Computed values

Sr3Cd2P4 (space group C2/m)
functional: DFT (PBEsol)
density: 4.703 g/cm³
mean distance to the nearest neighbour: 2.678 Å
lattice constant a: 15.86 Å
lattice constant b: 4.305 Å
lattice constant c: 6.829 Å
β of the conventional cell: 112.1 °

TiMoS2Te2 (space group P-6m2)
functional: rev-vdW-DF2
density: 5.921 g/cm³
mean distance to the nearest neighbour: 2.594 Å
lattice constant a: 3.434 Å
lattice constant c: 12.72 Å
mean distance from the Ti site to its 6 nearest neighbours: 2.471 Å